Calculated properties

compound & symmetry & case & method & remark & enthalpy with the C2/m phase taken as zero [meV per atom] \\
\hline
BiP & R3m, No. 160 & P = 0.5 GPa & RPA@r2SCAN & doubtful: it includes the strain energy of another functional's geometry & -17.43 \\